First-principles data

Formula  Symmetry  System  Theory  Result
LaLuBi2  P4/mmm  -  HSE12s  mean density of states in a window of roughly ±0.2 eV centred on EF 0.086 states/eV per atom
LaMo2SiGeC  P4mm  -  WC  mean density of states in a window of roughly ±0.2 eV centred on EF 0.497 states/eV per atom
Ir2CoAl3  P4/mmm  -  LDA  mean density of states in a window of roughly ±0.2 eV centred on EF 0.301 states/eV per atom; maximum site-projected spin moment 0.000 μ_B
CuGaF4  P-43m  at 4 GPa  MS2  mean density of states in a window of roughly ±0.2 eV centred on EF 1.325 states/eV per atom
Hf3Mn4Al  R-3m  -  PBEsol  mean density of states in a window of roughly ±0.2 eV centred on EF 0.968 states/eV per atom; spin polarization ratio near the Fermi energy -73.81 %; Hill-averaged shear modulus GH 71.58 GPa; isotropic Young's modulus in the Voigt–Reuss–Hill (VRH) scheme 187.5 GPa; C11 256.7 GPa; C12 117.0 GPa
YCoAlGa  Cmc2_1  -  PBEsol  mean density of states in a window of roughly ±0.2 eV centred on EF 0.760 states/eV per atom
HfIrAg  Cmcm  on the lattice of HfIrCu  r2SCAN+rVV10  mean density of states in a window of roughly ±0.2 eV centred on EF 0.372 states/eV per atom
YRh2P2  P4/nmm  -  LDA  mean density of states in a window of roughly ±0.2 eV centred on EF 0.462 states/eV per atom
Ti3Co5Al2  P4/mmm  -  LDA+SOC  mean density of states in a window of roughly ±0.2 eV centred on EF 0.932 states/eV per atom; maximum site-projected spin moment 0.517 μ_B; largest orbital moment magnitude on any atom 0.018 μ_B
NbAlMo6  P4/mmm  +4.5% biaxial strain in the (001) plane  SCAN  mean density of states in a window of roughly ±0.2 eV centred on EF 1.042 states/eV per atom
LaIr2Zn2  I4/mmm  -  PBEsol  mean density of states in a window of roughly ±0.2 eV centred on EF 0.524 states/eV per atom; Hill-averaged shear modulus GH 14.74 GPa; isotropic Young's modulus in the Voigt–Reuss–Hill (VRH) scheme 42.65 GPa; C11 183.8 GPa; C12 79.05 GPa; C13 125.1 GPa
TaRh2  Cmcm  -  TASK  mean density of states in a window of roughly ±0.2 eV centred on EF 0.600 states/eV per atom